First-principles data

Sc5Tl2B8 (R-3m)
functional: r2SCAN+rVV10
crystallographic density D$_{x}$: 6.33 g/cm^3
signed distance to the hull of all other phases (positive above): 45 meV per atom
cohesion energy: 5.82 eV atom⁻¹
electronic density of states at the Fermi level N(E$_{F}$): 0.34 per eV per atom